DFT results

BaLaNi$_2$C$_4$(101) (Amm2) (without spin polarization) was studied in r²SCAN, where its surface energy equals 0.97 J/m². D03 LaMg$_3$(311) was studied in PBE, where its surface energy equals 0.87 J/m².